DFT results

compound; system; method; remark; calculated bandgap shift upon doping, measured between the host-like band edges [eV]
Zr-doped InGaZnO₄ (R3m, 11.1% of Ga sites substituted, 1.4×10²¹ cm⁻³); periodically doped crystal, Ga and Zn segregated by layer, neutral dopants, cell held at the pristine r2SCAN size and shape, no spin-orbit interaction; LAK on r2SCAN geometries; the same calculation in HSE06 missed its lab check; 0.129
Si3Ge (P-4m2) with Ga on 2.08% of the Si sites (7.5×10²⁰ cm⁻³); ordered alloy, periodic array of neutral dopants, site beside 2 Si and 2 Ge, at the undoped r2SCAN lattice, site symmetry mm2, no spin-orbit coupling; HSE06 on r2SCAN geometries; "this method missed its lab check; another form is close in energy, and other methods may prefer it"; -0.096
tetragonal SnO₂ (P42/mnm) doped with 8.6×10²⁰ cm⁻³ Ce (3.12% of the Sn sites); periodic dopants in charge state q = 0, undoped lattice parameters from r2SCAN, w/o SOC; TASK on r2SCAN geometries; "the same calculation in HSE06 missed its lab check; other states lie between the host-like edges"; 0.193
GaAs (F-43m) with Zn on 3.7% of the Ga sites (8.1×10²⁰ cm⁻³); periodic array of neutral dopants, at the undoped r2SCAN lattice, no spin-orbit coupling; HSE06 on r2SCAN geometries; this method missed its lab check; -0.059
GaAs (F-43m) with 6.25% of the Ga atoms replaced by Be (1.4×10²¹ cm⁻³); periodic dopants in charge state q = 0, undoped lattice parameters from r2SCAN, w/o SOC; HSE06 on r2SCAN geometries; this method missed its lab check; 0.032
3C-SiC (F-43m) with B on 3.12% of the Si sites (1.5×10²¹ cm⁻³); periodic array of neutral dopants, at the undoped r2SCAN lattice, no spin-orbit coupling; LAK on r2SCAN geometries; the same calculation in HSE06 missed its lab check; -0.021
C2/m β-Ga₂O₃ with 8.33% Hf-for-Ga substitution (3.2×10²¹ dopants per cm³); neutral impurity under periodic boundary conditions, site surrounded by 6 O, cell held at the undoped r2SCAN lattice, without spin-orbit coupling; TASK on r2SCAN geometries; the same calculation in HSE06 missed its lab check; 0.164
3C-SiC (F-43m) with Ge on 3.7% of the Si sites (1.8×10²¹ cm⁻³); periodic array of neutral dopants, at the undoped r2SCAN lattice, no spin-orbit coupling; HSE06 on r2SCAN geometries; this method missed its lab check; 0.006
GaN (P63mc) with O on 2.08% of the N sites (9.2×10²⁰ cm⁻³); periodic array of neutral dopants, at the undoped r2SCAN lattice, no spin-orbit coupling; HSE06 on r2SCAN geometries; this method missed its lab check; -0.174
2H-stacked WS₂ (P63/mmc) in which phosphorus substitutes for 1.56% of the sulfur atoms (impurity density 5.7×10²⁰ cm⁻³); neutral dopants periodically arranged in the layered bulk, cell fixed to the undoped r2SCAN+rVV10 one, spin-orbit interaction omitted; TASK on r2SCAN+rVV10 geometries; the same calculation in HSE06 missed its lab check; -0.064
InGaZnO4 (R3m) with Al on 11.1% of the In sites (1.4×10²¹ cm⁻³); crystal with Ga and Zn in separate layers, periodic array of neutral dopants, at the undoped r2SCAN lattice, no spin-orbit coupling; r2SCAN; the same calculation in HSE06 missed its lab check; 0.009
Hf-doped InGaZnO₄ (R3m, 25% of Ga sites substituted, 3.1×10²¹ cm⁻³); periodically doped crystal, Ga and Zn segregated by layer, neutral dopants, cell held at the pristine r2SCAN size and shape, no spin-orbit interaction; LAK on r2SCAN geometries; the same calculation in HSE06 missed its lab check; 0.209
heavily doped β-Ga₂O₃ (C2/m) in which Al occupies 2.5% of the Ga positions (N_Al = 9.5×10²⁰ cm⁻³); dopants: neutral and periodic, site neighbors: 6 O, lattice: undoped r2SCAN, site symmetry: m, SOC: off; HSE06 on r2SCAN geometries; "this method missed its lab check; another form is close in energy, and other methods may prefer it"; 0.014
GaAs (F-43m) with S on 3.7% of the As sites (8.1×10²⁰ cm⁻³); periodic array of neutral dopants, at the undoped r2SCAN lattice, no spin-orbit coupling; LAK on r2SCAN geometries; the same calculation in HSE06 missed its lab check; -0.193
Si3Ge (P-4m2) with C on 4.17% of the Si sites (1.5×10²¹ cm⁻³); ordered alloy, periodic array of neutral dopants, site beside 4 Si, at the undoped r2SCAN lattice, site symmetry -42m, no spin-orbit coupling; r2SCAN; "the same calculation in HSE06 missed its lab check; another form is close in energy, and other methods may prefer it"; -0.043
Si-doped ZnO (P63mc, 2.78% of Zn sites substituted, 1.2×10²¹ cm⁻³); periodic dopants in charge state q = 0, undoped lattice parameters from r2SCAN, w/o SOC; r2SCAN; the same calculation in HSE06 missed its lab check; -0.106